Calculated properties

Within ωB97M-V with measured sublimation enthalpies, the reaction Ni(CH2CHCH2)2(g) → Ni(s) + 3 C2H2(g) + 2 H2(g) (remark: this method missed its lab check) is found to have a heat of reaction at 298 K (ΔH) of 4.76 eV.
Within ωB97M-V/SMD//B3LYP-D4, the transition state in the aqueous oxidation of the Si-Ge bond of SiH(SiH3)2-GeH3 (a cluster model of SiGe) by peracetic acid (3 further explicit waters, etchant at 1 mol/L, one-step oxidation; at this point: Si-O forms, Ge-O forms, Si-Ge breaks, O-O breaks and 2 H transfers) is found to have a Wiberg bond order (WBO) of the silicon–germanium bond to the leaving group of 0.75, an IAO-derived charge of the silicon center of 0.34 e, an intrinsic atomic orbital (IAO) charge of the departing germanium of 0.21 e and a Wiberg bond index of the forming Si–O bond of 0.42.
wurtzite AlN with In on 16.7% of the cation sites ((0001) film at -1% biaxial strain, one quasi-random Al40In8N48 cell) was studied in r²SCAN+rVV10 (remark: this method missed its lab check), where its kt2 (electromechanical coupling) equals 4.2 %.
an isolated pair of neutral Kr and Cd atoms (lowest electronic state found, head-on collision, by centre-of-mass energy) was studied in scalar-relativistic r²SCAN (remark: not checked against measurements), where its minimum approach distance at an energy of 1000 eV equals 0.671 Å and its minimum approach distance at an energy of 3000 eV equals 0.4734 Å.
an extra Cu atom in amorphous SiO2 of low density (mean over cells' lowest sites) was studied in DD-PBE0 on r²SCAN geometries (remark: not checked against measurements; the glass is a bond-switching model), where its trap level Et − Ev (2+/1+) equals 3.36 eV and its trap level Et − Ev (1+/1-) equals 7.85 eV.
Within optB88-vdW//rev-vdW-DF2, COH* → OH* + C* on O-precovered Ru(0001) (9.8 O/nm²) (1.02 nm² cell) (remark: the same calculation in rev-vdW-DF2 missed its lab check on clean surfaces' barriers; the barrier may be too high, as the path starts above the reactants' lowest state) is found to have a transition-state energy relative to the adsorbed reactant of 2.22 eV, an activation energy of the reverse reaction from the separately adsorbed products of 1.10 eV and a ΔETS relative to the clean surface (gas-phase reference for both) of 1.53 eV.
A B atom (in B2H6; bonded to 4 H) of reacted B2H6 (rearranged) on hydroxylated m-HfO2(-111) with terminal and bridging OH coverages of 2.3 and 2.3 nm⁻² (coverage 0.76 per nm²) was studied in r²SCAN on r²SCAN+rVV10 geometries (remark: other products may be lower), where its B Bader charge (ground state) equals 1.77 e, its q_Bader(B) with the core hole (hole charge included) equals 0.03 e and its core-hole-induced increase in the adsorbate's Bader electron count (overestimates CT) equals 0.20.
Within HSE06-D3(BJ)//r²SCAN+rVV10, the etch step (*O)3GeF + HF(g) + H2O(g) → (*O)2GeF2 + *OH + H2O(g) (HF breaking the Ge-O back bond, with H2O as the proton's relay; Ge in place of the reacting Si atom) on α-cristobalite SiO2(101) with 4.9 single silanols per nm² (1.63 nm² cell) (remark: r2SCAN+rVV10 missed its lab check on barriers; a barrierless path may exist; a higher saddle may lie on the way; a lower path may exist; the saddle covers only a later part of the step; the saddle covers only part of the step) is found to have a backward barrier from the surface-bound products of 0.16 eV.